[DFT-PBE] InGa2AlAs4 (space group Cm): average volume per atom = 25.3 Å³/atom